With r²SCAN+rVV10, we obtain for the reaction Ta-N + HF → Ta-F + H-N of one molecule with one Ta-N bond in amorphous-phase Ta3N5 (product state at one 2.08 Å bond chosen for a low-energy transition state, attacked Ta bonded to 6 N, leaving N bonded to 3 Ta at 90° and 100° to that bond) (remark: a learned potential made the glass; the molecule falls apart with no barrier; the attacked bond doesn't fully break) a distance of the departing nitrogen atom from the attacked tantalum atom of 2.25 angstrom, an interatomic distance from the attacked Ta center to the F of the reacting molecule of 1.96 angstrom, a separation between the incoming molecule's F and the transferred H of 2.15 angstrom and a separation between the departing nitrogen and the hydrogen being transferred of 1.03 angstrom.